With HSE06, we obtain for a complex of carbon at the aluminum position and an aluminum-site vacancy (C_Al–V_Al) in corundum (Al2O3) (charge +2, spin 2, about C1 symmetry, nucleus: Al with 6 O at 1.83 to 2.01 Å, 1.86 Å from the atom with the most spin) (remark: the ground state is unsure; the isotropic part lacks core polarization) a principal ²⁷Al hyperfine value (smallest in size) of -6.57 MHz, a principal ²⁷Al hyperfine value (middle in size) of -7.33 MHz and a principal ²⁷Al hyperfine value (largest in size) of -7.70 MHz. Calculations on a complex of boron at the aluminum position and boron at the aluminum position (B_Al–B_Al) in 2H-AlN (charge -1, spin 1/2, about C1 symmetry, nucleus: Al with 4 N at 1.88 to 2.01 Å, 3.18 Å from the atom with the most spin) with HSE06 (remark: this charge is never the stable one; the isotropic part lacks core polarization) yield a principal ²⁷Al hyperfine value (smallest in size) of 79.6 MHz, a principal ²⁷Al hyperfine value (middle in size) of 79.6 MHz and a principal ²⁷Al hyperfine value (largest in size) of 88.9 MHz.